Simulation summary

At the HSE06 level, a C dangling bond (backed by three C, a C on a Si site of the top layer) with As in place of the C near the interface of SiO2 on the polar faces of 4H-SiC (model 4) (1.1 Å into the 4H-SiC from interface 1, the Si face, (0001), of 4H-SiC against SiO2) (remark: one site in one model) shows a net spin magnetic moment in charge state -2 of 0.00 μ_B, a closest-neighbor bond length of the As atom, to C, charge state -2 of 2.026 Å and a net atomic charge on the As atom from IAO population analysis, charge state -2 of 0.12 e.